Calculated properties

PET-OMat-S (machine-learned potential) gives Fe3Au5CoNi (Pm, No. 6) a VRH shear modulus G of 40.08 GPa, an isotropic Young's modulus in the Voigt–Reuss–Hill (VRH) scheme of 110.1 GPa, a Poisson's ratio (Voigt–Reuss–Hill average) of 0.373, a speed of sound (longitudinal, polycrystalline) of 3.745 km/s, a shear sound speed (polycrystalline) of 1.683 km/s and a θ_D from the mean sound velocity of 229.7 K. DFT-PBEsol gives Mo2NiPt (Pmm2) (at 6 GPa) a mean atomic volume of 14 Å3/atom. DFT-PBEsol predicts that Cr4Zn2CAs (P-3m1, No. 164) has a mean atomic volume of 12 Å3/atom. DFT-HSE06 gives Sc2Ag2Cu2CdIn (P-4m2, No. 115) a mean atomic volume of 18 Å3/atom. HSE06+D3 gives Br (Cmce) a calculated band gap of 2.9 eV. DFT (LDA) gives LaLiCdAs2 (P3m1, No. 156) ((0001)-plane biaxial strain: +1.5%) (remark: doubtful: the result may owe much to the strain of another method's geometry) an electron effective mass of 0.14 m_e. DFT-PBEsol predicts that SrSiTaVO8 (P3, No. 143) has a mean atomic volume of 14 Å3/atom. CAM-B3LYP gives Sr2TiPbO6 (R3, No. 146) (with the lattice vectors of Sr2ZrPbO6) a calculated E_g^dir of 5.878 eV. SevenNet-0 (machine-learned potential) gives a 2D form of B2NP (remark: without LO-TO splitting) a highest-frequency Γ mode without LO–TO splitting of 1085 1/cm. OFR2 gives W3ReMn8 (P3m1, No. 156) a mean atomic volume of 12 Å3/atom. rev-vdW-DF2 gives Nb2VS4Te2 (P3m1) a formation enthalpy of -0.9 eV per atom. SevenNet-0 (machine-learned potential) predicts that Zn3GeO4 (P1, No. 1) has a formation enthalpy of -1.3 eV per atom. r2SCAN+D3(BJ)-ATM+SOC predicts that C2H6Mg (P21/c) (on the lattice of C2H6Zn) has an electron effective mass of 0.54 m_e. DFT-r2SCAN gives TaCo5 (P-62m, No. 189) a density of 11.29 g/cm^3, a mean nearest-neighbour (NN) spacing of 2.486 Å, an a-axis length of 4.449 Å, a unit cell dimension c of 4.080 Å and a mean Co-site bond distance (CN = 12) of 2.541 Å. DFT-r2SCAN gives Mg4NiPdGe2 (P-6m2, No. 187) a density of states within about 0.2 eV of the Fermi energy of 0.285 states/eV per atom. PET-OMat-S (machine-learned potential) predicts that V8FeCoZn2 (I4/mmm, No. 139) has an elastic modulus C44 of 55.48 GPa, a Poisson's ratio (Voigt–Reuss–Hill average) of 0.400, a speed of sound (longitudinal, polycrystalline) of 5.587 km/s, a shear sound speed (polycrystalline) of 2.283 km/s and a θ_D from the mean sound velocity of 325.9 K.